| crystal | symmetry | system | functional | remark | result |
|---|---|---|---|---|---|
| pristine Mo(110) | - | Br atom (in BrSi; bonded to Si) of reacted SiBr4 (split into BrSi (on Mo) and 3 × Br (on Mo)), 0.89 nm⁻² coverage | r2SCAN ΔSCF on r2SCAN+rVV10 geometries | its lab check passed, but had no case like this; other products may be lower; a charge-transfer final state, so the main line may lie higher | Br 3d5/2 core-level binding energy relative to E_F (calibrated against one experimental peak) 68.98 eV |
| an extra Ir atom in amorphous Ga2O3 | - | charge 0, mean over cells | DFT (r2SCAN) | a learned potential made the glass | Bader charge of Ir at the migration saddle point 0.31 e; total spin magnetic moment at the top of the migration barrier 1 Bohr magnetons; nearest-neighbour distance of Ir at the migration saddle point 1.93 Å; distortion energy of the amorphous matrix at the saddle point for migration 5.21 eV |
| tetragonal (P4mm) PbZr₀.₅Ti₀.₅O₃(001) sandwiched between short-circuited Rh(001) electrodes | - | 16 cation planes thick, ending in (Zr,Ti)O2 below and PbO above, ordered alloy, fcc Rh strained to fit the film, single domain, polarized toward the top interface | PBEsol on r2SCAN+rVV10 geometries | the same calculation in HSE06 missed its lab check; the electrode is strained by up to 6.0% | n-type SBH (polarization away from the interface) 1.25 eV; electron SBH at the interface on the head side of the polarization vector 1.03 eV; depth of the valence-band maximum below the electrode Fermi level (P away from the interface) 1.15 eV; hole Schottky barrier height with polarization pointing toward the interface 1.36 eV |
| bilayer of α-In₂Se₃-type In₂S₃ (fourfold side up) on α-In₂Se₃-type In₂S₃ (fourfold side down) sliding from AbBcA BaCcB to AbBcA CbAaC stacking | - | strain: -2% biaxial, stacking order: bottom → top, anions: uppercase | r2SCAN+rVV10 | this method missed its lab check; a layer's own planes slip at some shifts, so it may keep its form only by symmetry | shear soliton width (Frenkel-Kontorova model) 3.72 nm |
| trigonal Ta₂N | P-31m, no. 162 | Cd in solid solution, Δμ_i ≤ 0 and vacancy E_f ≥ 0 as the only bounds on the rich limits, no limits from other compounds | optB86b-vdW on r2SCAN geometries | the same calculation in r2SCAN missed its lab check | activation energy for Ta-vacancy-mediated diffusion at equilibrium under Ta-rich conditions, referenced to the most stable site 6.08 eV; equilibrium activation energy for diffusion by the Ta vacancy mechanism, relative to its most stable site (N-rich limit) 4.53 eV |
| SiMe3(OMe) adsorbed on Si(111), with one H on each top Si atom | - | molecular adsorbate, areal density 0.87 nm⁻² | RPBE-D3//r2SCAN+rVV10 | not checked against measurements | electronic adsorption energy ΔE_ads, exothermic negative -0.33 eV |
| hydroxylated α-Al₂O₃(0001) surface with 15.3 bridging OH groups per nm² | - | gain peak (mostly the O-H stretch of hydrogen-bonded OH bonded to two Al and Ru; the lower in wavenumber of 2 such) in the infrared difference spectrum (after less before, reacting groups only, field normal to the surface, 20 cm-1 line width) of the step O-H* + Ru(EtCp)2 → O-Ru(EtCp)* + EtCpH, 1.4 nm² supercell | r2SCAN+rVV10 | not checked against measurements; the product may have lower forms | infrared intensity per cell of a single line as high as the gain peak 8.2 km/mol |
| hexagonal V₂AlC | P6₃/mmc, no. 194 | Rh diffusion by exchange with a vacancy, substitutional on the Al site, paired with V_Al | DFT (r2SCAN) | this method missed its lab check; diffusion in real samples may be far faster | activation energy for diffusion including the vacancy formation energy relative to bulk aluminum 4.05 eV |
| wurtzite AlN | - | vanadium-on-Al substitution, charge -1, spin 3/2, about C1 symmetry, nucleus: Al with 4 N at 1.85 to 1.91 Å, 3.03 Å from the atom with the most spin, mean of 2 alike | DD-PBE0 on HSE06 geometries | the isotropic part lacks core polarization | ²⁷Al isotropic hyperfine coupling constant 5.14 MHz; axial part b of the aluminum-27 hyperfine interaction (A∥ = A_iso + 2b) 0.65 MHz |
| bare α-quartz SiO2(0001), closed by siloxane bridges | - | reaction AlMe3 → AlMe2* + Me* (dissociative adsorption), 1.44 nm² cell | HSE06-D3(BJ)//r2SCAN+rVV10 | r2SCAN+rVV10 missed its lab check on barriers; another bond may react more easily; may be largely strain | reverse activation energy 0.06 eV |
| Cu | Fm-3m | adsorbed atomic I on the (111) surface, unreconstructed, with the B step (close-packed, with a triangular microfacet), on the vicinal (332) surface with terraces 11.7 Å wide, one I per 7.6 Å of step, with I at the step, bonded to 2 Cu of the step's edge, 2 Cu of the terrace and 1 Cu of the step's foot | DFT-PBEsol | not checked against measurements | relative energy ΔE with respect to the most favorable terrace site -0.07 eV |
| a-InZnO (In:Zn = 2:1) | - | O atom (bonded to 4 In; 2.95 Å from the defect) at an O vacancy with one H 2.5 Å away (charge -1; as H on metal; the missing O was bonded to 4 In; the metals nearest to the vacant site are In at 1.6 Å, In at 1.9 Å, In at 2.4 Å, In at 2.6 Å and Zn at 3.6 Å) | HSE06 on r2SCAN geometries | such values missed their lab check; a learned potential made the glass; it may ionize in a larger cell; metals trap two of the electrons, and in HSE06 such forms are almost never as stable as charge +1 | NQCC C_Q for ¹⁷O -2.62 MHz |
| reaction Ti(N(CH3)2)2Cl2* → Ti(N(CH3)2)Cl2* + N(CH3)2* on Si-terminated C49-TiSi2(021) (axes a < c < b) | - | - | optB88-vdW//rev-vdW-DF2 | the same calculation in rev-vdW-DF2 missed its lab check | forward activation barrier from the adsorbed reactant 0.38 eV; apparent activation energy relative to the gas-phase reactant -1.28 eV |
| a-GaZnO (Ga:Zn = 5:1) | - | Zn atom (with a share of the trapped electrons; neighbours O at 1.94, 2.05 and 2.31 Å; nearest metal Ga at 2.49 Å; 3.03 Å from the defect) at interstitial H (charge -1; as a hydroxyl; nearest metals Ga at 2.4 Å, Ga at 2.5 Å, Ga at 2.5 Å, Ga at 2.6 Å and Zn at 2.6 Å) | DFT (r2SCAN) | such values missed their lab check; a learned potential made the glass; metals trap two of the electrons; includes a lasting rearrangement of the glass | nuclear quadrupole coupling constant C_Q of ⁶⁷Zn 30.3 MHz; quadrupolar asymmetry parameter η_Q 0.57 |
| monoclinic ZrO₂ | - | Pb-on-Zr substitution, charge -1, spin 1/2, about C1 symmetry, nucleus: Zr with 7 O at 2.00 to 2.28 Å, 3.95 Å from the atom with the most spin | hybrid DFT (HSE06) | this charge is never the stable one; the isotropic part is numerically unsure by about 3 MHz; the isotropic part lacks core polarization | smallest-magnitude principal value of the ⁹¹Zr hyperfine tensor -2.55 MHz; ⁹¹Zr principal hyperfine coupling constant of intermediate magnitude -3.11 MHz; ⁹¹Zr hyperfine interaction tensor eigenvalue of greatest magnitude -6.07 MHz |
| BN | F-43m | Co on B's site, charge +1, spin 1/2, about Cs symmetry, nucleus: N with 4 B at 1.54 to 1.57 Å, 3.96 Å from the atom with the most spin | hybrid DFT (HSE06) | - | ¹⁴N isotropic hyperfine coupling constant 4.54 MHz; nitrogen-14 anisotropic hyperfine parameter (A∥ − a)/2 1.01 MHz; ¹⁴N quadrupole coupling constant e²qQ/h -0.31 MHz; electric field gradient asymmetry parameter 0.37; N↑ − N↓ in the atom's Voronoi cell 0.015 electrons; spin-up minus spin-down s occupation in the atom's PAW sphere 0.002 electrons |
| gaseous TaOBr | - | name: bromooxotantalum | r2SCAN-D4//ωB97X-D3(BJ) | not checked against measurements; a ground state's spin is unsure; lacks much of the ion's spin-orbit lowering | electron affinity (adiabatic) 1.77 eV |
| Ru(0001) surface with a 1/4 ML p(2×2) oxygen adlayer in hcp hollow sites | - | Hf atom (bonded to O and 11 C, and to O of the surface) of intact adsorbed Hf(MeCp)2Me(OMe), 0.57 nm⁻² coverage | RPBE ΔSCF on r2SCAN+rVV10 geometries | not checked against measurements; at best metastable, as a reacted form is lower; less sure for a transition metal in a compound | core-level Hf 4f7/2 binding-energy shift (relative to Hf bonded to O and 11 C in gaseous Hf(MeCp)2Me(OMe), after adding the adsorbate-free surface's work function) 0.17 eV |
| a-InGaZnO (In:Ga:Zn = 3:2:1) | - | O atom (neighbours In at 2.02 Å (which has 4 O), In at 2.09 Å (5 O), In at 2.16 Å (5 O); 2.61 Å from the defect) at an O vacancy (charge 0; the missing O was bonded to 1 In, 1 Ga and 1 Zn; nearest metals Zn at 1.6 Å, Ga at 1.6 Å, In at 2.2 Å, Ga at 3.2 Å and Ga at 3.7 Å) | r2SCAN with a full core hole | such values missed their lab check; a learned potential made the glass | O K-edge XAS onset shift vs. the same atom in the defect-free structure -0.41 eV; O K-edge absorption centroid shift relative to the same atom without the defect -0.03 eV |
| wet-etch step hydrolysing the Si-H bond of SiH(GeH₃)₂-H (SiGe cluster model) with water and assisting H₃PO₄ | - | adduct-free direct pathway, 1 M etchant, 3 added explicit waters | ωB97M-V/C-PCM//B3LYP-D4 | this method missed its lab check | overall free-energy barrier ΔG‡ (25 °C, largest climb from the reactants or any earlier minimum) 149.0 kJ mol⁻¹; log10(k_Eyring/s⁻¹) per bond at 25 °C with 1 mol/L etchant -13.3 |
| cubic Y₂O₃ | Ia-3, no. 206 | pair made of the H interstitial and a Ge-on-Y substitution, charge -1, spin 1/2, on the Y site with 6 O at a mean 2.28 Å, about C1 symmetry, nucleus: O with 1 Ge at 1.92 Å and 3 Y at 2.23 to 2.39 Å, 1.92 Å from the atom with the most spin | hybrid DFT (HSE06) | this charge is never the stable one | ¹⁷O A_iso -3.10 MHz; A_dip(¹⁷O) (A∥ = A_iso + 2A_dip) -7.83 MHz; quadrupolar coupling constant χ of oxygen-17 -2.29 MHz; electric field gradient asymmetry parameter 0.23; N↑ − N↓ in the atom's Voronoi cell 0.054 electrons; spin-up minus spin-down s occupation in the atom's PAW sphere 0.001 electrons |
| V_O near the a-Y₂O₃/a-SiO₂ interface | - | 1.3 Å from interface 1 in a-SiO₂, coordinated by 2 Si and 1 Y | DFT (r2SCAN) | one site in one model; shallow levels aren't counted; includes a wider rearrangement of the stack | thermodynamically stable charge state with E_F at the valence band maximum of amorphous Y₂O₃ 2 e; defect charge state with the Fermi level at the conduction band edge of amorphous Y₂O₃ 0.00 e |
| cubic BP | F-43m, no. 216 | pure shear stress on the (111) plane in the [1-10] direction | HSE06 on r2SCAN geometries | the same calculation in r2SCAN missed its lab check | ideal shear strength (estimated at the r2SCAN peak strain) 32.5 GPa |
| monoclinic HfO₂(-111) hydroxylated to 2.3 bridged and 2.3 terminal OH groups/nm² | - | O atom (in C5O5W; bonded to C; O-C 1.14 Å; one of 2 alike) of the adsorbed product of the step W(CO)6 → W(CO)5* + CO, 0.76 nm⁻² coverage | HSE06 ΔSCF on r2SCAN+rVV10 geometries | its lab check passed, but had no case like this; the product may have lower forms | BE(O 1s) relative to E_vac of the surface prior to adsorption (single-line experimental calibration) 538.58 eV; oxygen 1s core-electron binding energy shift (ΔCEBE) from the same level in the substrate 3.39 eV |
| Si₂₈B₆P₄O₇₅ model of BPSG with three B and two P for every 14 Si | - | reaction P-O + HCl → P-Cl + H-O of one molecule with one P-O bond, at one 1.56 Å bond picked as typical, with the attacked P bonded to 4 O, and the leaving O to 1 P and 1 Si at an angle of 138° to the bond, before the molecule comes | r2SCAN+rVV10 | the glass is a bond-switching model | QTAIM charge of the attacked P center 3.77 e; net Bader charge on the departing O -1.59 e |
| reaction Pt(MeCp)(CH2)(CH3)2* → Pt(MeCp)(CH3)2* + CH2* on Si-terminated PtSi(011) (axes b < a < c) | - | - | r2SCAN+rVV10//rev-vdW-DF2 | the same calculation in rev-vdW-DF2 missed its lab check | forward activation barrier from the adsorbed reactant 0.67 eV |
| dissociation of adsorbed AlHF₂ into adsorbed AlHF and F on Ir(111) | - | - | harmonic transition-state theory on optB88-vdW//rev-vdW-DF2 | the same calculation in rev-vdW-DF2 missed its lab check on barriers; a bond is so stretched that an adsorbate may be little more than its pieces; no saddle was found on the path | log₁₀ of the forward rate constant k_f (s⁻¹) at 200 °C 0.6; log₁₀ of the forward rate constant k_f (s⁻¹) at 300 °C 2.9; log₁₀ of the forward rate constant k_f (s⁻¹) at 400 °C 4.5 |
| zinc-blende GaAs | F-43m | B on Ga's site next to a vacancy of As, net spin 0 μB at charge +1 and 1 μB at charge 0, in a metastable form at charge 0 | DD-r2SCAN | - | (+1/0) level relative to the valence band maximum 0.95 eV; (+1/0) level's depth below the conduction band minimum 0.40 eV |
| cubic PtAl₂ | Fm-3m, no. 225 | Ar at a vacancy trap on the Al sublattice, 4 Pt and 6 Al around Ar, counting the energy to form the vacancy, Ar dissolved from its own gas, removed Al placed in a pure Al reservoir | PBEsol on rescaled r2SCAN geometries | not checked against measurements | E_sol (no ZPE) 5.68 eV; impurity solution energy after r2SCAN zero-point correction 5.72 eV |
| orthorhombic Hf0.5Zr0.5O2 between TiN(111) electrodes with 5.6 more O per nm² | - | O atom (bonded to 3 Ti at 1.99 to 2.36 Å and 1 Hf at 2.10 Å; 2.2 Å from the defect's centre; 1.2 Å outside the electrode's outer plane that the polarization points towards) at interstitial F (2.4 Å into the orthorhombic Hf0.5Zr0.5O2 from the electrode's outer plane that the polarization points towards) in a stack | r2SCAN ΔSCF | atoms' shifts narrowly missed their lab check; one small model of the interface; the oxide has a head-to-head domain wall; the oxide's binding energies are probably too high | O 1s BE (vs. E_F, calibrated to one measured line) 531.21 eV |
| monoclinic InGaZnO₄ | P2/m, no. 10 | pair made of the In vacancy and a N-on-O substitution, Ga and Zn ordered in rows, charge -1, spin 1/2, on the In site with 6 O at a mean 2.19 Å and the O site with 1 Ga and 3 In at a mean 2.15 Å, about C1 symmetry, nucleus: Ga with 4 O at 1.83 to 2.09 Å and 1 N at 2.00 Å, 2.0 Å from the atom with the most spin | hybrid DFT (HSE06) | this charge is never the stable one | e²qQ/h for ⁶⁹Ga -21.9 MHz; electric field gradient asymmetry parameter 0.43; N↑ − N↓ in the atom's Voronoi cell 0.000 electrons; spin-up minus spin-down s occupation in the atom's PAW sphere -0.004 electrons; p-orbital spin population in the atom's PAW sphere -0.004 electrons; integrated d spin density inside the atomic PAW sphere 0.004 electrons |
| Ni(N,N,N',N'-tetramethylethylenediamine)Cl₂* + Al(CH₃)₂Cl* → Ni(N,N,N',N'-tetramethylethylenediamine)Cl* + Al(CH₃)₂Cl₂* on Al-terminated NiAl(100) | - | tmeda: tetramethylethylenediamine | rev-vdW-DF2 | the barrier may be far too high, as the path may not begin at the reactant's lowest pose | stretched Ni-Cl bond length in the TS geometry (bond breaking) 3.42 Å; d_TS(Cl-Al), forming bond 3.66 Å; magnitude of the imaginary frequency at the transition state in the rigid-slab approximation 37 1/cm; Bader charge on the adsorbate in the transition state (net) -3.57 e; zero-point energy correction to the forward activation energy -0.06 eV |